Calculated properties

## BaMnB₂O₅ (P2₁/c)
r2SCAN+U results
bulk modulus: 77 GPa